Computed values

Compound & System & Method & Remark & min E_seg vs. substitutional solute in bulk Cu (E_seg < 0: segregation favored) [eV] \\
\hline
Zr at the Σ13 (320)[001] symmetric tilt grain boundary in fcc Cu & Γ = 1/0.69 atoms/nm² & r²SCAN & this method missed its lab check & -1.29 \\